DFT results

Hf on Si's site near the interface of orthorhombic Hf0.5Zr0.5O2(100) on amorphous SiO2, 1.0 Å into the amorphous SiO2 from interface 2, at a site bonded to 5 O / HSE06 hybrid DFT (remark: one site in one model; a metastable level; this method missed its lab check) / vertical +1 → 0 transition level above the valence band maximum of orthorhombic Hf$_{0.5}$Zr$_{0.5}$O$_{2}$ 3.21 eV / E$_{relax}$ after vertical transition (+1 → 0) 1.93 eV / vertical 0 → +1 transition level above the valence band maximum of orthorhombic Hf$_{0.5}$Zr$_{0.5}$O$_{2}$ -0.05 eV / E$_{relax}$ after vertical transition (0 → +1) 1.33 eV / ΔQ between the relaxed geometries of charge states +1 and 0 4.2 amu^½ Å